First-principles data

Pd5SnSe (P4/mmm), tin-site manganese, sublattice concentration 1/4 by HSEsol -> M_tot per cell 6.499 μB, largest on-site spin moment 4.562 μB
iron trigallide (P42/mnm), gallium-site bromine (3-fold site), sublattice concentration 1/24 by vdW-DF-cx (remark: doubtful: the moment doesn't fit the electron count, so bands are partly filled on this k-mesh) -> M_tot per cell 1.133 μB, largest on-site spin moment 0.543 μB
CaGeO3 perovskite (Pnma), Cr substituting for Ge, 1 in 8 by r²SCAN -> M_tot per cell 2 μB, largest on-site spin moment 1.770 μB
CsKCd2Sb2 (P-3m1), cadmium-site indium, sublattice concentration 1/8 by AM05 (remark: doubtful: the moment doesn't fit the electron count, so bands are partly filled on this k-mesh) -> M_tot per cell 0.555 μB, largest on-site spin moment 0.089 μB
ZrP2O6F2, neutral phosphorus-site vacancy in a sheet, 33 atoms/cell by r²SCAN -> M_tot per cell 1 μB, largest on-site spin moment 0.392 μB
H4CoO2Br2 (C2/m), neutral Kr interstitial, 27-atom cell by DFT-LDA -> M_tot per cell 8.999 μB, largest on-site spin moment 2.402 μB
MoWS2Te2 (P-6m2), neutral tungsten-site vacancy, 24 atoms/cell by rev-vdW-DF2 (remark: doubtful: the moment doesn't fit the electron count, so bands are partly filled on this k-mesh) -> M_tot per cell 0.824 μB, largest on-site spin moment 0.088 μB
L12 Ni3Fe, nickel-site indium, sublattice concentration 1/24 by r²SCAN (remark: doubtful) -> M_tot per cell 40.58 μB
2H-copper(I) aluminate (P63/mmc), copper-site iron, sublattice concentration 1/8 by r²SCAN -> M_tot per cell 3 μB, largest on-site spin moment 2.796 μB
Cd9Al2Zn13O24 (P31m), intermediate defect pair by GGA-PBEsol (remark: doubtful: the moment doesn't fit the electron count, so bands are partly filled on this k-mesh) -> M_tot per cell 0.848 μB, largest on-site spin moment 0.021 μB
YScN2 (C2), neutral scandium-site vacancy (site 3 of 3), 36 atoms/cell by r²SCAN (remark: doubtful: the moment doesn't fit the electron count, so bands are partly filled on this k-mesh) -> M_tot per cell 1.889 μB, largest on-site spin moment 0.356 μB
La3IrO7 (Cmcm), iridium-site rhodium, sublattice concentration 1/4 by HISS -> M_tot per cell 8 μB, largest on-site spin moment 1.305 μB
Sc4C3 (I-43d), carbon-site arsenic, sublattice concentration 1/12 by TASK (remark: doubtful) -> M_tot per cell 0.407 μB, largest on-site spin moment 0.043 μB
TiSi5C6 (R3), neutral Si vacancy (site 1 of 3), 48-atom cell by DFT-LDA -> M_tot per cell 2 μB, largest on-site spin moment 0.606 μB
anticotunnite lithia, oxygen-site phosphorus, doped with 25% phosphorus by r²SCAN (remark: doubtful) -> M_tot per cell 0.250 μB, largest on-site spin moment 0.165 μB
LaGe2TaO8 (I-4), lanthanum-site strontium, sublattice concentration 1/4 by vdW-DF2 (remark: doubtful) -> M_tot per cell 0.402 μB, largest on-site spin moment 0.016 μB